DFT results

Crystal  Space group  Case  Method  Density of states within about 0.2 eV of the Fermi energy [states/eV per atom]  Spin polarisation near the Fermi level [%]  Maximum site-projected spin moment [μB]
(100) Co4Zn surface  No. 87  8.3 Å film  DFT-r2SCAN  0.692  -65.46  2.095